Calculated properties

r2SCAN+rVV10 gives BaGdCl₅ [C2/c, #15] a r.m.s. amplitude of vibration of chlorine parallel to the a axis at 298 K of 0.119 Å, a u_rms(Cl) along b at 298 K of 0.124 Å and a Cl c-axis RMS displacement at 298 K of 0.126 Å.

r2SCAN+rVV10 gives Ag(C₄H₄N₂)(NO₂) [C2/c, #15] a r.m.s. amplitude of vibration of silver parallel to the a axis at 298 K of 0.169 Å, a u_rms(Ag) along b at 298 K of 0.164 Å, an Ag c-axis RMS displacement at 298 K of 0.203 Å, a r.m.s. amplitude of vibration of carbon parallel to the a axis at 298 K of 0.164 Å, a u_rms(C) along b at 298 K of 0.150 Å and a C c-axis RMS displacement at 298 K of 0.170 Å.

r2SCAN+rVV10 gives Ba₂ScAlSe₅ [Cmc2₁, #36] a r.m.s. amplitude of vibration of aluminum parallel to the a axis at 298 K of 0.097 Å, a u_rms(Al) along b at 298 K of 0.105 Å, an Al c-axis RMS displacement at 298 K of 0.113 Å, a r.m.s. amplitude of vibration of selenium parallel to the a axis at 298 K of 0.097 Å, a u_rms(Se) along b at 298 K of 0.106 Å and a Se c-axis RMS displacement at 298 K of 0.109 Å.

r2SCAN+rVV10 predicts that Cs₂Hg₃Se₄ [Ibam, #72] has a r.m.s. amplitude of vibration of cesium parallel to the a axis at 298 K of 0.183 Å, a u_rms(Cs) along b at 298 K of 0.148 Å, a Cs c-axis RMS displacement at 298 K of 0.175 Å, a r.m.s. amplitude of vibration of mercury parallel to the a axis at 298 K of 0.155 Å, a u_rms(Hg) along b at 298 K of 0.205 Å and a Hg c-axis RMS displacement at 298 K of 0.162 Å.

r2SCAN predicts that CuAlO(AsO₄) [P2₁/c, #14] has a r.m.s. amplitude of vibration of arsenic parallel to the a axis at 298 K of 0.070 Å, a u_rms(As) along b at 298 K of 0.069 Å, an As c-axis RMS displacement at 298 K of 0.082 Å, a r.m.s. amplitude of vibration of oxygen parallel to the a axis at 298 K of 0.102 Å, a u_rms(O) along b at 298 K of 0.089 Å and an O c-axis RMS displacement at 298 K of 0.100 Å.

r2SCAN+U gives YCu₃V₄O₁₂ [C2/m, #12] a r.m.s. amplitude of vibration of vanadium parallel to the a axis at 298 K of 0.060 Å, a u_rms(V) along b at 298 K of 0.061 Å, a V c-axis RMS displacement at 298 K of 0.059 Å, a r.m.s. amplitude of vibration of oxygen parallel to the a axis at 298 K of 0.070 Å, a u_rms(O) along b at 298 K of 0.076 Å and an O c-axis RMS displacement at 298 K of 0.071 Å.

r2SCAN gives La₅Pd₂O₁₂ [C2/m, #12] a r.m.s. amplitude of vibration of lanthanum parallel to the a axis at 298 K of 0.068 Å, a u_rms(La) along b at 298 K of 0.070 Å, a La c-axis RMS displacement at 298 K of 0.074 Å, a r.m.s. amplitude of vibration of palladium parallel to the a axis at 298 K of 0.059 Å, a u_rms(Pd) along b at 298 K of 0.057 Å and a Pd c-axis RMS displacement at 298 K of 0.064 Å.

r2SCAN+rVV10 predicts that monoclinic niobium ditelluride has a r.m.s. amplitude of vibration of niobium parallel to the a axis at 298 K of 0.091 Å, a u_rms(Nb) along b at 298 K of 0.102 Å, a Nb c-axis RMS displacement at 298 K of 0.088 Å, a r.m.s. amplitude of vibration of tellurium parallel to the a axis at 298 K of 0.095 Å, a u_rms(Te) along b at 298 K of 0.090 Å and a Te c-axis RMS displacement at 298 K of 0.095 Å.

r2SCAN predicts that K₂AuPO₄ [P2₁/m, #11] has a r.m.s. amplitude of vibration of phosphorus parallel to the a axis at 298 K of 0.123 Å, a u_rms(P) along b at 298 K of 0.105 Å, a P c-axis RMS displacement at 298 K of 0.096 Å, a r.m.s. amplitude of vibration of oxygen parallel to the a axis at 298 K of 0.156 Å, a u_rms(O) along b at 298 K of 0.141 Å and an O c-axis RMS displacement at 298 K of 0.123 Å.

r2SCAN+rVV10 predicts that Rb₂Ba₆Sb₅HO [I4/mcm, #140] has an O c-axis RMS displacement at 298 K of 0.111 Å, an rms displacement of O perpendicular to c at 298 K of 0.127 Å, a H c-axis RMS displacement at 298 K of 0.179 Å and an rms displacement of H perpendicular to c at 298 K of 0.253 Å.

r2SCAN predicts that chalcopyrite CdGeP2 [I-42d] has a Cd c-axis RMS displacement at 298 K of 0.117 Å, an rms displacement of Cd perpendicular to c at 298 K of 0.109 Å, a Ge c-axis RMS displacement at 298 K of 0.084 Å, an rms displacement of Ge perpendicular to c at 298 K of 0.086 Å, a P c-axis RMS displacement at 298 K of 0.094 Å and an rms displacement of P perpendicular to c at 298 K of 0.089 Å.

r2SCAN predicts that Sr2InHfO6 [P21/c] has a r.m.s. amplitude of vibration of strontium parallel to the a axis at 298 K of 0.092 Å, a u_rms(Sr) along b at 298 K of 0.093 Å, a Sr c-axis RMS displacement at 298 K of 0.092 Å, a r.m.s. amplitude of vibration of indium parallel to the a axis at 298 K of 0.067 Å, a u_rms(In) along b at 298 K of 0.065 Å and an In c-axis RMS displacement at 298 K of 0.064 Å.